[DFT-PBEsol] MoTi3C4 in I4/mmm: lowest zone-centre optic mode frequency (negative when imaginary) = 233.1 cm⁻¹, ρph(300 K) in the ab plane = 26.48 micro-ohm cm, ρc (phonon-limited, 300 K) = 39.30 micro-ohm cm, EPC constant λ = 0.588, electron mean free path λ (300 K) = 5.222 nm
[PET-OMat-S (machine-learned potential)] CsKSe in P42/mmc: B0 = 14 GPa
[HSE06+D3] TiAs2O6F2 in P-3: theoretical VBM–CBM gap = 5.1 eV
[DFT-PBEsol] SrLa3Zn2 in P4/mmm: c33 = 40.02 GPa, c44 = 21.79 GPa, ħω_p (directional average) = 3.034 eV, ωp (basal plane) = 3.342 eV, ρ × λ (directional average) = 15.21 10⁻¹⁶ Ω m², ρλ figure of merit for basal-plane transport = 13.36 10⁻¹⁶ Ω m²
[BEEF-vdW] TaSi2C3 in Imm2: formation enthalpy = 0.1 eV atom⁻¹
[DFT-r2SCAN] LaAuOS in Cmme (remark: doubtful): electron effective mass = 0.37 m₀
[DFT-r2SCAN] NbMoRhAl in P4mm: ρλ figure of merit for basal-plane transport = 8.765 10⁻¹⁶ Ω m², c-axis resistivity scaling figure of merit (ρ0λ) = 14.97 10⁻¹⁶ Ω m²
[DFT-r2SCAN] LaRu2In2B in P4/mmm: ρph(300 K) in the ab plane = 40.66 micro-ohm cm, ρc (phonon-limited, 300 K) = 30.19 micro-ohm cm, EPC constant λ = 0.200, electron mean free path λ (300 K) = 8.988 nm
[PET-OMAD-S (machine-learned potential)] AgSbSe in Pnma: lowest zone-centre optic mode frequency (negative when imaginary) = 12.87 cm⁻¹
[SevenNet-l3i5 (machine-learned potential)] MgZr2Al in P4/mmm: Voigt–Reuss–Hill shear modulus = 24.32 GPa, VRH Young's modulus = 66.41 GPa, c11 = 134.1 GPa, c12 = 62.85 GPa, c13 = 82.33 GPa, c33 = 77.44 GPa
[DFT-r2SCAN] ordered In0.5Al0.5P in Pmm2: cell volume per atom = 23 Å³ per atom
[HISS] SrAuZn2Sn in I4mm (remark: without LO-TO splitting): highest optical phonon frequency at Γ = 169 cm⁻¹
[mBEEF] TiV5Al2C4 in P3m1: electronic density of states near the Fermi level (within about 0.4 eV) = 0.432 states/eV per atom
[PET-OMat-S+D3(BJ) (machine-learned potential)] In4BiSb3S4 in P1: B0 = 20 GPa
[DFT-HSE06] TiHfSb in I4/mmm: electronic density of states near the Fermi level (within about 0.2 eV) = 0.702 states/eV per atom, c11 = 128.6 GPa, c12 = 92.99 GPa, c13 = 95.68 GPa, c33 = 226.3 GPa, c44 = -8.15 GPa
[DFT-PBEsol] orthorhombic CsPbBr3 in Pnma, -1.6% uniaxial strain along [010]: theoretical minimum direct band gap = 2.884 eV